Simulation summary

HfZr2NbN4 in P4/mmm, (110) surface, 9.0 Å film
functional: r2SCAN+D3(BJ)-ATM
calculated band gap: 0.0 eV

RhIn2 in Fm-3m, no. 225, (111)-oriented surface, 3.6 Å thin film
functional: DFT (PBEsol)
calculated band gap: 0.0 eV

RaCd2P2 in P-3m1, no. 164
functional: hybrid DFT (HSE06)
calculated band gap: 1.2 eV

PbTe2 in Pa-3, no. 205, (001)-oriented surface, 7.6 Å thin film
functional: HLE16
calculated band gap: 1.2 eV

InAlS2 in Pnma, no. 62
functional: r2SCAN+rVV10
calculated band gap: 1.1 eV

CaMgAuAl in C2/m, no. 12
functional: hybrid DFT (HSE06)
calculated band gap: 0.0 eV

Ag2CuIn4 in C2/m, no. 12, (110)-oriented surface, 8.1 Å thin film
functional: HSE12s
calculated band gap: 0.0 eV

Hg2SeTe in Pmn2_1, no. 31, (100)-oriented surface, 6.7 Å thin film
functional: DFT-LDA
calculated band gap: 0.6 eV